DFT results

The (131) face of Hf3Ni2Si3 (space group Cmcm) (nonmagnetic calculation) was studied in r²SCAN, where its specific surface energy equals 2.12 J m⁻².

Within PBEsol, the (20-1) face of Cu8Mg4Ge4Te15Cl (space group Cm) is found to have a specific surface energy of 0.33 J m⁻².

The (10-2) face of NbBrCl4 (space group P-1) was studied in r2SCAN+rVV10, where its specific surface energy equals 0.14 J m⁻².

Within r²SCAN, the (113) face of La2TlIn (space group P4/mmm) is found to have a specific surface energy of 0.86 J m⁻².